{"formula": "Pt4S2Se5Te", "sg": "P3m1, #156", "case": "+1.5% biaxial strain parallel to (0001)", "xc": "r2SCAN+D3(BJ)", "lattice constant a [Å]": 3.779, "lattice constant c [Å]": 20.16, "density [g/cm³]": 9.107, "mean distance to the nearest neighbour [Å]": 2.512, "shortest distance from S to its first shell of neighbours [Å]": 2.458, "longest distance from S to its first shell of neighbours [Å]": 2.461}
{"formula": "SrInClBr2", "sg": "P21/m, #11", "xc": "GGA-PBEsol", "volume [Å³/atom]": 32}
{"formula": "CsKHgO2", "sg": "I4mm, #107", "xc": "AM05", "volume [Å³/atom]": 25}
{"formula": "CaMgAg", "sg": "I4mm, #107", "xc": "PET-OMat-S (machine-learned potential)", "shear modulus (Hill average) [GPa]": 17.85, "Young's modulus (Hill average) [GPa]": 46.56, "elastic constant C11 [GPa]": 60.06, "elastic constant C12 [GPa]": 30.70, "elastic constant C13 [GPa]": 31.90, "elastic constant C33 [GPa]": 49.06}
{"formula": "half-Heusler ErPtBi", "xc": "HSEsol", "density of states within about 0.2 eV of the Fermi level [states/eV per atom]": 0.031, "spin polarisation near the Fermi level [%]": -8.05, "largest spin moment on one atom [μB]": 3.020}
{"formula": "Zr3NiAuCuAl3", "sg": "P-6", "xc": "r²SCAN", "volume [Å³/atom]": 17}
{"formula": "AlAgZn", "sg": "P-6m2", "case": "on the lattice of MgAgZn", "xc": "AM05", "density of states within about 0.2 eV of the Fermi level [states/eV per atom]": 0.338, "mean Fermi velocity [10⁵ m/s]": 9.173}
{"formula": "Tl2SCl6", "sg": "Immm", "xc": "HSE", "remark": "without LO-TO splitting", "highest zone-center phonon frequency [cm-1]": 337}
{"formula": "Hf2SnTiO8", "sg": "Cmm2, #35", "xc": "AM05", "mean electronic relative permittivity": 5.249, "long-wavelength refractive index (mean over directions)": 2.291}
{"formula": "KNaZn2Sb2", "sg": "P-3m1, #164", "xc": "GGA-PBEsol", "elastic constant C13 [GPa]": 9.68, "elastic constant C33 [GPa]": 20.45, "elastic constant C44 [GPa]": 12.40, "Poisson's ratio (Hill average)": 0.209, "longitudinal speed of sound in a polycrystal [km/s]": 3.489, "transverse speed of sound in a polycrystal [km/s]": 2.115}
{"formula": "Sc2AgSn", "sg": "Fm-3m, #225", "case": "in the Y2AgSn lattice", "xc": "r²SCAN", "mean distance to the nearest neighbour [Å]": 3.197, "mean distance from the Sc site to its 8 nearest neighbours [Å]": 3.197}
{"formula": "Ti3C", "sg": "R-3c", "xc": "PBEsol+U", "volume [Å³/atom]": 15}